Simulation summary

Ti on Zn's site with added H near the interface of amorphous HfO2 on amorphous InGaZn4O7, 2.0 Å into the amorphous InGaZn4O7 from interface 1; HSE06 hybrid DFT (remark: one site in one model; an unsure charge correction; not checked against measurements); passivation energy with respect to molecular H2 for EF at midgap of amorphous InGaZn4O7 (exothermic < 0) -1.90 eV
W replacing In, plus added H, near the interface of an amorphous HfO2 layer on amorphous In3GaZn2O8, a-In3GaZn2O8 side of interface 1, d = 1.3 Å; HSE06 hybrid DFT (remark: one site in one model; includes a wider rearrangement of the stack; its depth differs with its charge; not checked against measurements); passivation energy with respect to molecular H2 for EF at midgap of amorphous In3GaZn2O8 (exothermic < 0) -1.66 eV
an O vacancy with added H near the interface of amorphous SiO2 on amorphous InGaZnO4, 0.8 Å into the amorphous InGaZnO4 from interface 1; r2SCAN meta-GGA (remark: one site in one model; a lower structure may be missing; the passivant doesn't stay bonded at the defect; includes a wider rearrangement of the stack; not checked against measurements); passivation energy with respect to molecular H2 for EF at midgap of amorphous InGaZnO4 (exothermic < 0) -1.79 eV
regular Si-Si bond with added H near the interface of SiO2 on Si(001), a-SiO2 side of interface 2, d = 0.2 Å; HISS (remark: one site in one model; the passivant doesn't stay bonded at the defect; the defect moves or rebonds away from this site; not checked against measurements); ΔE_rxn for passivation (ref. molecular H2, EF at Si midgap, neg. = exothermic) 0.83 eV
N vacancy with added H near the interface of pseudomorphic Al0.25Ga0.75N on GaN(0001), 1.6 Å inside GaN from interface 1, Al0.25Ga0.75N/GaN on the (0001) Ga face; r2SCAN meta-GGA (remark: one site in one model; the passivant doesn't stay bonded at the defect; not checked against measurements); energy of reaction for passivation, with the atomic chemical potential fixed by H2 molecules and EF at the centre of the GaN band gap (negative if energy is released) 0.26 eV
complex of one oxygen vacancy and 2 hydrogen atoms near the a-Al2O3/a-InGaZnO4 interface, a-Al2O3 side of interface 1, d = 2.0 Å; HISS (remark: one site in one model; a lower structure may be missing; the passivant doesn't stay bonded at the defect; includes a wider rearrangement of the stack; an unsure charge correction; its depth differs with its charge; not checked against measurements); passivation energy with respect to molecular H2 for EF at midgap of amorphous InGaZnO4 (exothermic < 0) -3.36 eV
near-interface Si DB (three Si back bonds) with extra H in HfO2/Si(001), 0.6 Å below the upper HfO2/Si(001) interface (interface 1), in the Si; HISS (remark: one site in one model; a lower structure may be missing; the same calculation in HSE06 missed its lab check); ΔE_rxn for passivation (ref. molecular H2, EF at Si midgap, neg. = exothermic) -1.10 eV
oxygen-vacancy–hydrogen complex near the interface of an amorphous Al2O3 film on amorphous InGaZn4O7, a-Al2O3 side of interface 1, d = 1.9 Å; HISS (remark: one site in one model; a lower structure may be missing; the passivant doesn't stay bonded at the defect; not checked against measurements); passivation energy with respect to molecular H2 for EF at midgap of amorphous InGaZn4O7 (exothermic < 0) -1.55 eV